DFT results

| compound | symmetry | method | mean atomic volume [Å3/atom] |
|---|---|---|---|
| Mn4Pd3Fe | P4/mmm | DFT-PBEsol | 13.4 |